{"formula": "In3AlAs4", "sg": "P-43m", "case": "K on Al's site, an ordered alloy", "xc": "r2SCAN+rVV10", "nearest-neighbor K-As distance (charge state -2) [Å]": 3.00, "off-center distance of the K dopant, charge state -2 [Å]": 1.09}